Calculated properties

[r2SCAN+rVV10] trigonal YCoBr in P-3m1: magnetic moment = 0.36 μB/atom
[r2SCAN meta-GGA] Sr2ZnMoN4 in Pmmn (remark: elastically unstable): elastic constant C44 = -33.6 GPa, elastic constant C55 = 41.4 GPa, elastic constant C66 = 53.1 GPa
[r2SCAN meta-GGA] monoclinic Ce4B2N5 in C2/m: Bader partial charge averaged over Ce sites = 1.79 e, Bader partial charge averaged over B sites = 1.19 e, Bader partial charge averaged over N sites = -1.91 e
[r2SCAN meta-GGA] tetragonal SmBi2O4I in P4/mmm: electron DOS mass mde = 0.26 m_e, effective DOS Nc (T = 300 K) = 3.3e+18 cm⁻³, E_CB2 − E_CB1 = 1.68 eV, mh* = 0.81 m_e, hole density-of-states effective mass = 3.3 m_e, VB effective density of states at 300 K = 1.5e+20 cm⁻³